Computed values

La3YCo8P8 in P4/mmm was studied in DFT (r2SCAN), where its calculated E_gap equals 0.00 eV.
Within r2SCAN+rVV10, CeInSiS4 in P-1 is found to have an electron effective mass mn* (density of states) of 28 m₀, an electron effective density of states (Nc) at 300 K of 3.6e+21 cm^-3, a splitting between the lowest CB and the next like-spin CB of 0.00 eV, a hole DOS effective mass of 24 m₀, an effective DOS Nv (T = 300 K) of 2.9e+21 cm^-3 and an E(VB) − E(VB−1) in the spin channel of the valence-band maximum of 0.03 eV.
U2RhSi3 in P6/mmm was studied in DFT (r2SCAN), where its D(EF) equals 0.91 per eV per atom.
Within DFT (r2SCAN), Pd5AuIn4 in P4/mmm is found to have an average QTAIM charge of Pd of -0.48 e, an average QTAIM charge of Au of -0.26 e and an average QTAIM charge of In of 0.66 e.
Within r2SCAN+rVV10, C16H16CuN4O8 in P-1 is found to have a hole mass 4° off the c-axis of 4.4 m₀ and a hole effective mass at 4° from the normal to the ac plane of 9.7 m₀.
Within DFT (r2SCAN), MgTiPt in P-3m1 (remark: metallic, and in good metals electrons carry most of the heat) is found to have a bulk-to-shear modulus ratio of 2.41, a longitudinal wave velocity of 4.58 km/s, a shear sound velocity of 2.37 km/s, a Debye-averaged speed of sound of 2.65 km/s, a Debye temperature of 309 K and a theoretical minimum κL of 0.79 W/(m K).
Within DFT (r2SCAN), NbAl2 in Cmmm is found to have a volume per atom of 16.1 Å3/atom.
Within DFT (r2SCAN), Ti3V2B6 in Cmmm is found to have an average QTAIM charge of Ti of 1.46 e, an average QTAIM charge of V of 0.96 e and an average QTAIM charge of B of -1.05 e.